Calculated properties

HSE predicts that GaAlN2 (P-4m2) has a magnetic moment per atom of 0.00 μB per atom.
r²SCAN gives cubic perovskite IrSrO3 a photon-energy span of the optically clear window above the lowest-lying plasmon mode of 0.76 eV, a spectral bandwidth of optical hyperbolicity of 0.18 eV, a CIE 1976 a,b chroma of 20, a L* of 46, a color coordinate a* of -1 and a b* of -20.
r2SCAN+rVV10, averaged at 300 K predicts that chalcopyrite ZnSiSb2 has an average effective mass of holes of 0.27 m_e.
r²SCAN gives Ca3La(BO3)3 (Ama2) an average volume per atom of 12.8 Å³ per atom.